First-principles data

Compound, Space group, System, Method, Remark, Effective mass of electrons [m_0]
monoclinic ZrTiCl4Br4, #3, periodic 1/1 multilayer, r2SCAN+D3(BJ), doubtful, 4.41
monoclinic Ba2SrMgSe2S2, #10, periodic 2/2 multilayer, BEEF-vdW, -, 0.47
KInO2, P63/mmc, -, LDA (VWN), -, 0.30
rhombohedral NaLiCa2Cl6, #146, periodic 1/1 multilayer, HSE06, -, 0.42
triclinic InGaV2O8, #2, periodic 2/2 multilayer, r²SCAN, -, 2.66
CsAuHgTeSe, Pmma, 2 + 2 superlattice, r²SCAN, -, 0.50
trigonal Bi2Se2ICl, #156, periodic 1/1 multilayer, GLLB-SC, -, 0.41
orthorhombic BeMgCdSSe2, #31, periodic 2/2 multilayer, r²SCAN, -, 0.22
BaCaO4, Cmme, 2 + 2 superlattice, r²SCAN, -, 0.69
rhombohedral CsSbTe2, #160, -, GGA-PBEsol, -, 0.14
AlInSe2, Pmmn, 2 + 2 superlattice, HSE06, doubtful, 0.15
monoclinic Y2TaNbO8, #13, periodic 2/2 multilayer, GGA-PBEsol, -, 2.13